First-principles data

- CaPdSi in P21/c, compare: mixture: DFT (LDA) calculated LDA band gap 0.00 eV
- Cu2GeTe3 in Imm2, compare: mixture: DFT (LDA) calculated LDA band gap 0.00 eV
- Th₅OsPt₄ in I4/m, compare: mixture: DFT (LDA) calculated LDA band gap 0.00 eV
- Sr₂Zn₂Al in Immm, compare: elements: DFT (LDA) calculated LDA band gap 0.00 eV